crystal & space group & system & functional & result \\
\hline
Th$_2$AlH$_4$ & I4/m & - & DFT-r2SCAN & density 8.66 g/cm³; cohesive energy 4.06 eV/atom; states at Fermi level 0.186 per eV per atom \\
LiSbSe$_2$ & C2/c & - & r2SCAN+rVV10 & density 5.06 g/cm³; energy above competing phases -3 meV/atom; cohesive energy 3.17 eV/atom; states at Fermi level 0.02 per eV per atom \\
NaTl$_2$ScCl$_6$ & Fm$\bar{3}$m & - & DFT-r2SCAN & density 4.21 g/cm³; cohesive energy 3.60 eV/atom \\
PON & P1 & - & DFT-r2SCAN & density 2.71 g/cm³; cohesive energy 4.95 eV/atom \\
LuSbO$_4$ & C2/c & - & DFT-r2SCAN & density 8.34 g/cm³; energy above competing phases 43 meV/atom; cohesive energy 5.60 eV/atom \\
Rb$_3$Ba$_3$SbAs$_2$ & P$\bar{6}$2m & - & r2SCAN+rVV10 & density 4.34 g/cm³; cohesive energy 2.95 eV/atom \\
LaRu$_2$P$_2$ & I4/mmm & - & DFT-r2SCAN & density 7.53 g/cm³; energy above competing phases -87 meV/atom; cohesive energy 5.81 eV/atom; states at Fermi level 0.54 per eV per atom \\
Rb₂AgRhI₆ & C2/m & treated as non-magnetic & r2SCAN+rVV10 & density 5.12 g/cm³; cohesive energy 2.78 eV/atom \\
Ga$_3$As$_2$SCl & R3m & - & vdW-DF3-opt2 & density 4.29 g/cm³; states at Fermi level 0.027 per eV per atom \\
NbTeCl & R3m & - & r2SCAN+rVV10 & density 5.97 g/cm³; energy above competing phases 51 meV/atom; cohesive energy 4.55 eV/atom \\
Cu2 Dy1 In1 & Fm3̄m & - & DFT-r2SCAN & density 9.44 g/cm³; energy above competing phases 29 meV/atom; states at Fermi level 0.32 per eV per atom \\
RbZr$_3$C$_2$O$_2$ & P3m1 & - & DFT-PBEsol & density 6.20 g/cm³; states at Fermi level 0.12 per eV per atom \\